Computed values

Formula; Space group; System; Functional; Remark; Result
pristine (0001) facet of β-phase Si₃N₄; -; Mo atom (bonded to 6 C, and to Si of the surface) of intact adsorbed Mo(CO)6, coverage 0.67 per nm²; HSE06 ΔSCF on r2SCAN+rVV10 geometries; "not checked against measurements; the surface is metastable, as it has a lower form; at best metastable, as a reacted form is lower; less sure for a transition metal in a compound"; Mo 3d5/2 chemical shift relative to Mo bonded to 6 C in gas-phase hexacarbonylmolybdenum(0) -0.50 eV
clean Si(001)-2×1; -; "band of the twist of SiH2 bonded to C and Si (mixed with the rock of CH3 bonded to Si; one mode per cell) at the reacting site after the step SiH3CH3(g) → SiH2CH3* + H* (at the two atoms of one dimer (bare Si and bare Si)), 2.4 nm² cell"; rev-vdW-DF2; "not checked against measurements; the product may have lower forms"; IIR per cell (E ⊥ surface) 0.0 km/mol
monoclinic β-Ga₂O₃ (C2/m) with 8.33% of the Ga atoms replaced by Bi (3.2×10²¹ cm⁻³); -; periodic array of neutral dopants, site beside 6 O, at the undoped r2SCAN lattice, no spin-orbit coupling; TASK on r2SCAN geometries; "not checked against measurements; one dopant per cell can't show mixed charge states"; free carriers per dopant in the host bands 0.00
In-Ga-Zn oxide (amorphous, 2:1:1 metal atomic ratio); -; "O atom (bonded to 1 In, 1 Ga and 1 Zn; to 2 In, 1 Ga and 1 Zn without the defect; 3.42 Å from the defect) at an O vacancy with one H 3.7 Å away (charge -1; as H on metal; the missing O was bonded to 1 In, 1 Ga and 1 Zn; the metals nearest to the vacant site are In at 2.2 Å, In at 2.6 Å, Ga at 3.3 Å, Zn at 3.6 Å and Ga at 3.8 Å)"; r2SCAN; "not checked against measurements; a learned potential made the glass; it may ionize in a larger cell; metals trap two of the electrons, and in HSE06 such forms are almost never as stable as charge +1; includes a lasting rearrangement of the glass; without the cell's charged background, about 0.2 eV higher per unit of positive charge; with the core hole its sign may differ"; "initial-state O 1s binding energy relative to the average for oxygen in the defect-free film -0.77 eV; initial-state contribution to the O 1s binding energy shift, referenced to the same atom with no defect present -0.54 eV"
amorphous SiOCN with 11 at.% H (Si₄₀O₄₀N₁₈C₁₀H₁₄ model); -; reaction Si-N + CH3OH → Si-OCH3 + H-N of one molecule with one Si-N bond, at one 1.74 Å bond picked as typical, with the attacked Si bonded to 2 O and 2 N, and the leaving N to 3 Si at angles of 107° and 124° to the bond; transition-state theory on r2SCAN+rVV10; "not checked against measurements; the glass is a bond-switching model; may be several orders of magnitude too high; no tunnelling or back reaction"; "log10(k/s⁻¹) at 25 °C, with the molecule already next to the bond -30.7; lg r at 25 °C (reaction frequency r per bond in s⁻¹, gas uptake equilibrated at 1 bar) -30.7"
F-43m GaSb containing 2.7×10²⁰ cm⁻³ of Si_Sb defects (1.56% of Sb sites); -; periodic array of neutral dopants, at the undoped r2SCAN+rVV10 lattice, site symmetry -43m; r2SCAN; not checked against measurements; "mean bond distance between the silicon atom and its first neighbours 2.420 angstrom; distance of Si from the ideal lattice position 0.00 angstrom; average distance from the original host atom to its nearest neighbors before substitution 2.643 angstrom"
rutile titanium(IV) oxide; No. 136; Ni(Ti), charge +2, spin 1, about Cs symmetry, nucleus: O with 1 Ni at 1.87 Å and 2 Ti at 1.92 to 2.09 Å, 2.62 Å from the atom with the most spin; DD-PBE0 on HSE06 geometries; "a lower, rearranged state exists; the ground state is unsure"; "a_iso(¹⁷O) -4.46 MHz; A_dip(¹⁷O) (A∥ = A_iso + 2A_dip) -1.94 MHz; CQ(¹⁷O) -7.55 MHz; spin density integrated over the atom's Voronoi cell 0.042 electrons"
reaction TiCp2(NH)* → TiCp(NH)* + (Cp)* on N/Ti-terminated TiN(100); -; -; optB88-vdW//rev-vdW-DF2; the same calculation in rev-vdW-DF2 missed its lab check; activation barrier relative to the adsorbed reactant 0.27 eV
the reactant complex of the gas-phase protolysis ZnCl2 + (CH3)2NNH2 → Zn(CH3N(CH3)NH)Cl + HCl; -; singlet; r2SCAN-D4//ωB97X-D3(BJ); not checked against measurements; enthalpy relative to the separated reactants at 298 K -112.4 kJ/mol
transition state of the gas-phase abstraction Pt(acac)2 + CH3 → Pt(CH3C(O)CHC(CH2)O)(acac) + CH4; -; "doublet path; acac: acetylacetonate"; ωB97X-D3(BJ); -; "magnitude of ν_imag 1650 cm⁻¹; Σq_Hirshfeld (atoms of reactant 1) -0.03 e; α minus β electron population on the first reactant's atoms 0.46"
pristine AlN(101̄0); -; "O atom (in C12H10Co2O6; bonded to C; 2.8 Å above the adsorbate-free surface's top heavy atom) of reacted dicobalt hexacarbonyl tert-butylacetylene (rearranged), coverage 0.59 per nm²"; HSE06 ΔSCF on r2SCAN+rVV10 geometries; "not checked against measurements; other products may be lower; less sure, as electrons probably drifted into a level that the hole pulls down"; core-level O 1s binding-energy shift (relative to O bonded to C in gaseous CCTBA) -1.09 eV
GaSb (F-43m) with Se on 3.12% of the Sb sites (5.5×10²⁰ cm⁻³); -; periodic array of neutral dopants, at the undoped r2SCAN+rVV10 lattice, no spin-orbit coupling; TASK on r2SCAN geometries; the same calculation in HSE06 missed its lab check; calculated change in the gap between the host-like VBM and CBM on doping -0.063 eV
fluorinated α-Al2O3(0001), with 15.3 F per nm²; -; ligand transfer F* + Si(CH3)3(OCH3) → OCH3* + SiF(CH3)3, which hands OCH3 to a top Al atom (originally bonded to 3 O and 3 F), 1.37 nm² cell; rev-vdW-DF2//r2SCAN+rVV10; "not checked against measurements; a surface atom is also pulled from its site; the product has a lower form"; "net reaction energy including product desorption, relative to the separated reactants 2.19 eV; energy of the desorbed gaseous product relative to its adsorbed state 1.00 eV"
the first intermediate in the aqueous cleavage of the Si-Ge bond of Si(OH)F2-GeH3 (a cluster model of SiGe) by OH⁻; -; "3 further explicit waters, etchant at 1 mol/L, associative path; at this point: adduct"; B3LYP-D4/C-PCM; -; Si-Ge bond distance (bond to the leaving group) 2.396 angstrom
Si–N bond cleavage in Si(NH₂)₂F-NHSiH₃ (a silicon nitride cluster model) by HF₂⁻ with NH₄⁺ in aqueous solution; -; 3 further explicit waters, etchant at 1 mol/L, its parts already together, associative path; ωB97M-V/SMD//B3LYP-D4; this method missed its lab check; "ΔG of the reactant complex vs. separated reactants (25 °C) 23.8 kJ/mol; relative Gibbs energy of intermediate 1 (adduct, 25 °C, separated reactants = 0) -28.7 kJ/mol; relative Gibbs energy of the adduct INT2 (25 °C, separated reactants as zero) -23.1 kJ/mol; Gibbs energy ΔG of transition state 3 (silicon–oxygen bond formation) at 25 °C with respect to the reactants at infinite separation -8.8 kJ/mol; Int3 adduct free energy vs. free reactants (25 °C) -51.1 kJ/mol"
a Si vacancy near the interface of Si4O5N2 on Si(001); -; 5.1 Å into the Si from interface 1, at a site bonded to 4 Si; r2SCAN; "one site in one model; one charge is only metastable; the same calculation in HSE06 missed its lab check"; (-1/-2) charge transition level above the Si VBM 1.02 eV